La on Zr's site in HfZrO4 (Pc) (net spin 1 μB at charge 0 and 0 μB at charge -1) was studied in HSE06 (remark: the same atoms are lower as another defect), where its mass-weighted displacement ΔQ between charge states 0 and -1 equals 2.90 amu^½ Å and its max. atomic displacement, 0/-1 equals 0.24 Å.

Within r2SCAN, a Hg$_{\mathrm{Ti}}$ center in rutile titanium dioxide (P4$_2$/mnm) (total magnetic moment 0 μB for q = 0 and 1 μB for q = -1, metastable configuration at q = 0) (remark: one charge is never the lowest (negative U); depends on the cell's size) is found to have a mass-weighted displacement ΔQ between charge states 0 and -1 of 1.42 amu^½ Å and a max. atomic displacement, 0/-1 of 0.13 Å.

Within HISS, vanadium incorporated on the Ga sublattice in beta-gallium(III) oxide (Ga site with 6 O ligands, mean bond length 2.00 Å, net spin moment 1 μB when the charge is +1 and 2 μB when it is 0) is found to have a mass-weighted displacement ΔQ between charge states +1 and 0 of 1.46 amu^½ Å and a max. atomic displacement, +1/0 of 0.13 Å.

A vacancy of Zn in ZnTe (F-43m) (net spin 1 μB at charge -1 and 0 μB at charge -2) was studied in HISS, where its mass-weighted displacement ΔQ between charge states -1 and -2 equals 4.12 amu^½ Å and its max. atomic displacement, -1/-2 equals 0.21 Å.

C$_{\mathrm{Si}}$–Ge$_{\mathrm{Si}}$ in low quartz (silica) (net spin moment: 1 μB for charge +1, 0 μB for charge 0) was studied in HISS, where its mass-weighted displacement ΔQ between charge states +1 and 0 equals 6.21 amu^½ Å and its max. atomic displacement, +1/0 equals 0.75 Å.

Hf$_{\mathrm{In}}$–V$_{\mathrm{Ga}}$ in monoclinic IGZO (P2/m) (ordered cation arrangement, In site with 6 O at 2.19 Å on average, magnetization 0 μB in charge state +2, 1 μB in charge state +1, metastable geometry in both charge states +2 and +1) was studied in DD-r2SCAN (remark: the same atoms are lower as another defect; the spin is unsure; may be a broken-symmetry spin state), where its mass-weighted displacement ΔQ between charge states +2 and +1 equals 3.87 amu^½ Å and its max. atomic displacement, +2/+1 equals 0.27 Å.

A Zr$_{\mathrm{Ga}}$ center in 3C-gallium phosphide (net spin moment: 1 μB for charge 0, 2 μB for charge -1) was studied in DD-r2SCAN, where its mass-weighted displacement ΔQ between charge states 0 and -1 equals 1.01 amu^½ Å and its max. atomic displacement, 0/-1 equals 0.03 Å.

Interstitial Ta in alpha-Al2O3 (R-3c) (net spin 1 μB at charge +4 and 0 μB at charge +3) was studied in HSE06 (remark: the same atoms are lower as another defect; an unsure charge correction), where its mass-weighted displacement ΔQ between charge states +4 and +3 equals 4.40 amu^½ Å and its max. atomic displacement, +4/+3 equals 0.77 Å.

Mg replacing In near the interface of an amorphous HfO$_2$ layer on amorphous In$_3$GaZn$_2$O$_8$ (1.1 Å deep in the a-In$_3$GaZn$_2$O$_8$ layer measured from interface 2, bonded to 6 O) was studied in HSE06 (remark: one site in one model; the glass itself may hold the carrier; involves a charge at which the stack's own anions bond to each other; not converged with the cell's size; this method missed its lab check; includes rebonding), where its mass-weighted displacement ΔQ between charge states +1 and -1 equals 14.8 amu^½ Å.

A C$_{\mathrm{O}}$ center in monoclinic zirconium dioxide (P2$_1$/c) (O site surrounded by 3 Zr atoms averaging 2.09 Å away, m$_{tot}$(q = +5) = 1 μB, m$_{tot}$(q = +4) = 0 μB, q = +4 not in its ground-state configuration) was studied in DD-r2SCAN (remark: it has rearranged away from the named sites; one charge is never the lowest (negative U)), where its mass-weighted displacement ΔQ between charge states +5 and +4 equals 3.14 amu^½ Å and its max. atomic displacement, +5/+4 equals 0.29 Å.

P$_{\mathrm{Si}}$–V$_{\mathrm{Si}}$ in 4H-silicon carbide (h and k Si sites, moment 3 μB for q = 0 and 2 μB for q = -1, metastable structure for q = -1) was studied in HSE06 (remark: the spin is unsure), where its mass-weighted displacement ΔQ between charge states 0 and -1 equals 0.69 amu^½ Å and its max. atomic displacement, 0/-1 equals 0.07 Å.

C on Si's site next to interstitial F in diamond cubic Si (Fd-3m) (net spin 1 μB at charge 0 and 0 μB at charge -1, in a metastable form at charge -1) was studied in HISS (remark: one charge is never the lowest (negative U); one charge would lose its carrier to a band), where its mass-weighted displacement ΔQ between charge states 0 and -1 equals 2.02 amu^½ Å and its max. atomic displacement, 0/-1 equals 0.31 Å.